First-principles data

| Crystal | Symmetry | Case | Functional | V/N [Å3/atom] |
|---|---|---|---|---|
| Hf2TiNi4Ge4 | Immm | -0.8% uniaxial strain along [010] | DFT-r2SCAN | 14.3 |